Simulation summary

Crystal & Space group & System & Theory & Near-Fermi-level density of states (DOS, window half-width ≈ 0.2 eV) [states/eV per atom] \\
\hline
Ti3Ni3Ge2Si(10-10) slab & P-62m & 10.7 Å film & BEEF-vdW & 0.858 \\
Ra2LuMoO6(110) slab & Fm-3m & 11.8 Å film & DFT (r2SCAN) & 0.560 \\